Relaxed structures from a DFT study of these cases:
- the reaction Ag* + PMe3(g) → Ag(PMe3)* at a top Ag atom (originally bonded to 4 Cl) on AgCl(100)
- the reaction Ag(PMe3)* + Cl* → Ag vacancy + AgCl(PMe3)(g) at a top Ag atom (originally bonded to 4 Cl) on AgCl(100)
- the reaction Ag* + Cl* → Ag vacancy + AgCl(g) at a top Ag atom (originally bonded to 4 Cl) on AgCl(100)
- the reaction Ag* + Cl* + PMe3(g) → Ag vacancy + AgCl(PMe3)(g) at a top Ag atom (originally bonded to 4 Cl) on AgCl(100)
- the etch reaction AgCl(s) + PMe3(g) → AgCl(PMe3)(g) of bulk AgCl (Fm-3m)
- a top Ag atom (originally bonded to 4 Cl) carrying 1 PMe3 on AgCl(100)

They can include metastable forms and reference structures, such as a clean host or a free molecule. Learned potentials proposed many of the starting structures, and made any amorphous part.

A molecule (AgC3ClH9P), relaxed in r2SCAN+rVV10:
15
AgC3ClH9P
Ag 0.43 -2.503 -0.213
Cl 0.818 -4.746 -0.404
P 0.043 -0.25 -0.021
C -1.19 0.224 1.232
C 1.494 0.753 0.428
C -0.57 0.566 -1.529
H -1.314 1.308 1.266
H -0.87 -0.133 2.211
H -2.146 -0.242 0.997
H 1.23 1.81 0.502
H 2.271 0.627 -0.325
H 1.89 0.413 1.385
H 0.151 0.432 -2.335
H -1.51 0.107 -1.835
H -0.727 1.633 -1.359
